rVV10 predicts that monoclinic C2H8AtN [C2/m, no. 12] has a lowest optical-branch frequency at the BZ center (negative for an imaginary mode) of 30.81 cm⁻¹. PBEsol+SOC gives tetragonal iron gallium germanide Fe4Ga3Ge [P4/mmm, no. 123] a near-Fermi-level density of states (DOS, window half-width ≈ 0.2 eV) of 1.003 states/eV per atom, a maximum atom-resolved spin moment of 0.719 μ_B and a maximum on-site orbital magnetic moment (absolute value) of 0.035 μ_B. LDA predicts that AgInGeSe4 [I-4] (remark: doubtful: it includes the strain energy of another functional's geometry) has a formation energy from the elements of -0.29 eV/atom. LDA predicts that orthorhombic Rh-Sn compound RhSn2 [Cmce, no. 64] (+2% biaxial strain parallel to (010), zero out-of-plane strain) has a near-Fermi-level density of states (DOS, window half-width ≈ 0.4 eV) of 0.407 states/eV per atom. r2SCAN predicts that orthorhombic Ir-Ru compound IrRu5 [Cmmm, no. 65] (at 9 GPa) has a d_max from Ru to its first coordination shell of 2.672 angstrom and a volume change of -2.447 %. PBEsol gives orthorhombic Cu2TeS [Cmc21, no. 36] a mass density of 6.047 g/cm3, a mean NN distance of 2.310 angstrom, an a of 4.001 angstrom, a b lattice parameter of 9.926 angstrom, a c-axis lattice parameter of 7.932 angstrom and a mean radius of the first coordination shell around the copper site of 2.516 angstrom. LDA predicts that rhombohedral VSiC2 [R3m, no. 160] (remark: doubtful: it includes the strain energy of another functional's geometry) has a formation energy from the elements of 0.11 eV/atom. PET-OMAD-S (machine-learned potential) predicts that Sc3BiTe2 [Immm] has a VRH shear modulus G of 37.53 GPa, an E_Hill of 96.09 GPa, a ν_H of 0.280, a longitudinal sound speed in the polycrystalline material of 4.294 km s⁻¹, a speed of sound (shear waves, polycrystal) of 2.373 km s⁻¹ and a Debye temperature from elastic wave velocities of 269.6 K. PBEsol gives orthorhombic W-Ir-Co compound WIrCo2 [Cmcm, no. 63] (-0.8% (010) biaxial strain) an a of 5.250 angstrom, a b lattice parameter of 8.998 angstrom, a c-axis lattice parameter of 4.117 angstrom, a mass density of 16.87 g/cm3, a mean NN distance of 2.517 angstrom and a shortest W–neighbor distance in the first coordination shell of 2.524 angstrom. HSE06 gives monoclinic cerium arsenide CeAs5 [P21/m, no. 11] a magnetization M of 0.17 μB/atom. SOGGA11 gives rhombohedral hafnium niobium tungsten carbide HfNb2WC3 [R3m, no. 160] (at 3 GPa) a calculated bandgap of 0.00 eV. HSE06 gives BiFeO3 [P4mm] (+1.5% uniaxial strain along [100]) a magnetization M of 0.00 μB/atom. Experiment gives BiFeO3 (perovskite) a saturation moment per atom of 0.01 μB (in a saturating field, 5 K, weak ferromagnetism of canted antiferromagnet, epitaxial film, SQUID magnetometry).